* Sn2Y3La2 [C2/m, monoclinic]: DFT (r2SCAN) states at Fermi level with spin-orbit coupling 0.54 per eV per atom
* Au6PtPd5 [Immm, orthorhombic]: DFT (r2SCAN) states at Fermi level with spin-orbit coupling 0.52 per eV per atom
* NbZrHf2N4 [P2/m, monoclinic]: DFT (r2SCAN) states at Fermi level with spin-orbit coupling 0.35 per eV per atom, cohesive energy with spin-orbit coupling 7.11 eV/atom
* Tl2Rb2Te2Se [C2/m, monoclinic]: r²SCAN+rVV10 states at Fermi level with spin-orbit coupling 0.04 per eV per atom